With DFT-HSE06, we obtain for LiTiRuSb [F-43m] a theoretical minimum vertical band gap of 2.126 eV.